Simulation summary

Task: estimate the r²SCAN result for a (001)-oriented Er2RhAl4Ge2 surface (No. 139).
Answer: surface energy 1.07 J m-2

Task: estimate the r2SCAN+rVV10 result for the (110) face of CdAs2 (cadmium diarsenide) (No. 98).
Answer: surface energy 0.74 J m-2

Q: What does r²SCAN give for a (120)-oriented perovskite CaNbO3 surface?
A: The surface energy is 1.46 J m-2.

Task: estimate the r²SCAN result for the (1-10) surface of NaAg15Ga16Se24S8 (P1).
Answer: surface energy 0.42 J m-2

Q: What does r²SCAN give for the (0001) surface of Hf4C3As (P63/mmc)?
A: The surface energy is 1.94 J m-2.

Q: What does r2SCAN+rVV10 give for a (100)-oriented HfRh3C surface (No. 221)?
A: The surface energy is 1.41 J m-2.

Task: estimate the r2SCAN+rVV10 result for a (001)-oriented AlSbI6 surface (No. 12).
Answer: surface energy 0.12 J m-2

Task: estimate the r²SCAN result for the (100) surface of Ba5Bi2O2 (Pnma).
Answer: surface energy 0.46 J m-2

Q: What does r²SCAN give for the (321) surface of WMo7 (Im-3m)?
A: The surface energy is 3.31 J m-2.

Q: What does r2SCAN+rVV10 give for a (102)-oriented CuTaS3 surface (No. 62)?
A: The surface energy is 0.46 J m-2.

Q: What does r²SCAN give for a (11-21)-oriented beta-NaCaAlF6 surface?
A: The surface energy is 0.66 J m-2.

Task: estimate the r²SCAN result for a (211)-oriented Eu2VO4 surface (No. 139).
Answer: surface energy 1.27 J m-2

Task: estimate the r2SCAN+rVV10 result for the (332) surface of Hf4GaP (P4/mcc).
Answer: surface energy 2.36 J m-2

Q: What does r2SCAN+U give for a (10-12)-oriented Zn2Mo3O8 surface (No. 186) (remark: may be polar)?
A: The surface energy is 1.41 J m-2.

Task: estimate the r²SCAN result for a (331)-oriented ZrAuIn surface (No. 216) (remark: may be polar).
Answer: surface energy 1.70 J m-2

Q: What does r2SCAN+rVV10 give for the (201) surface of Zr3Ge2 (P4/mbm)?
A: The surface energy is 2.06 J m-2.